DFT results

compound	space group	functional	⟨d⟩ from the Te site to its 3 NNs [angstrom]
monoclinic PtTaTe4	P2/m, monoclinic	PBE+D3(BJ)	2.753
monoclinic Sn3GeTe8	P2/m, monoclinic	rev-vdW-DF2	3.033
monoclinic InAlHgTe2Se2	C2, monoclinic	DFT-PBE	2.777
monoclinic PtSnTe4	C2/m, monoclinic	PBE+D3(BJ)	2.852
monoclinic SnVTe4	P2/m, monoclinic	PBE+D3(BJ)	2.841
monoclinic SnZr2HfTe8	Cm, monoclinic	r²SCAN+D3(BJ)	2.915
monoclinic indium monotelluride (InTe)	C2/m, monoclinic	PBE+D3(BJ)	2.922
monoclinic PdPtTe4	P21/c, monoclinic	rev-vdW-DF2	2.743
monoclinic PtHfTe4	P2/m, monoclinic	PBE+D3(BJ)	2.805
monoclinic Ga5InTe6	Cm, monoclinic	r²SCAN+D3(BJ)	2.696
monoclinic VMo2WTeO7	Cm, monoclinic	PBE+D3(BJ)	2.784
ZrGe2SiTe8	C2/m	DFT (LDA)	2.854
MnGaTe2I	P2/m	DFT (r2SCAN)	2.735